{"formula": "K2RuMoO6", "sg": "P4/mmm, no. 123", "xc": "r²SCAN", "electronic density of states near the Fermi level (within about 0.2 eV) [states/eV per atom]": 0.317}
{"formula": "SnPtSe4", "sg": "C2/m, no. 12", "case": "-1.2% equibiaxial strain in (100)", "xc": "LDA", "remark": "doubtful", "electronic density of states near the Fermi level (within about 0.2 eV) [states/eV per atom]": 0.111}
{"formula": "As2P5Cl3", "sg": "Cm, no. 8", "xc": "PBE+D3(BJ)", "electronic density of states near the Fermi level (within about 0.2 eV) [states/eV per atom]": 0.230}
{"formula": "A15 Mo3Ir", "case": "-1.5% equibiaxial strain in (110)", "xc": "LDA", "electronic density of states near the Fermi level (within about 0.2 eV) [states/eV per atom]": 1.195}
{"formula": "PtNiSi2", "sg": "Pmn2_1, no. 31", "xc": "GGA-PBE", "electronic density of states near the Fermi level (within about 0.2 eV) [states/eV per atom]": 0.270}
{"formula": "TiOBr", "case": "free-standing 2D crystal", "xc": "LDA", "electronic density of states near the Fermi level (within about 0.2 eV) [states/eV per atom]": 0.511}
{"formula": "NbGa3", "sg": "I4/mmm", "xc": "GGA-PBE", "electronic density of states near the Fermi level (within about 0.2 eV) [states/eV per atom]": 0.162, "average vF [10⁵ m/s]": 3.384, "free-carrier plasma energy in the c direction [eV]": 2.323, "bulk resistivity × MFP, directional mean [10⁻¹⁶ Ω m²]": 47.44, "c-axis resistivity–mean free path product [10⁻¹⁶ Ω m²]": 37.11}
{"formula": "HfTa2NbC4", "sg": "Cm, no. 8", "case": "(001) in-plane biaxial strain of -2.25%, no out-of-plane cell relaxation", "xc": "GGA-PBEsol", "electronic density of states near the Fermi level (within about 0.2 eV) [states/eV per atom]": 0.292, "total energy per atom referenced to zero strain [meV/atom]": 30.44, "mean in-plane stress σ∥ (positive = tensile) [GPa]": -20.25}
{"formula": "SrPd5", "sg": "P6/mmm, no. 191", "xc": "GGA-PBEsol", "electronic density of states near the Fermi level (within about 0.2 eV) [states/eV per atom]": 0.898, "GH [GPa]": 57.24, "Young's modulus (Voigt–Reuss–Hill average) [GPa]": 149.7, "elastic tensor component C11 [GPa]": 188.3, "elastic tensor component C12 [GPa]": 86.56, "elastic tensor component C13 [GPa]": 95.32}
{"formula": "NbW2Ge3Si3", "sg": "I4mm, no. 107", "case": "(100) in-plane biaxial strain of +2%, no out-of-plane cell relaxation", "xc": "r2SCAN+rVV10", "electronic density of states near the Fermi level (within about 0.2 eV) [states/eV per atom]": 0.242}
{"formula": "A15 Mo3Ga", "xc": "GGA-PBEsol", "electronic density of states near the Fermi level (within about 0.2 eV) [states/eV per atom]": 0.448}
{"formula": "BaSrNbTiO6", "sg": "Pmmm, no. 47", "xc": "r²SCAN", "electronic density of states near the Fermi level (within about 0.2 eV) [states/eV per atom]": 0.224}